Computed values

According to r2SCAN with spin–orbit coupling, MgSiAsP in I2$_1$2$_1$2$_1$, No. 24 has a Δ$_{SO}$ of 0.18 eV, a valence-band spin splitting Δ$_v$ of 0.00 meV, a spin-splitting parameter α of the valence band of 0.15 eV Å and a spin-splitting energy ΔE (CB) of 0.00 meV.

At the r2SCAN with spin–orbit coupling level, Rb3TeF in Pm-3m shows a Δ$_{SO}$ of 0.69 eV, a valence-band spin splitting Δ$_v$ of 0.00 meV, a spin-splitting parameter α of the valence band of 0.00 eV Å, a spin-splitting energy ΔE (CB) of 0.00 meV and a linear spin-splitting coefficient of the conduction band of 0.00 eV Å.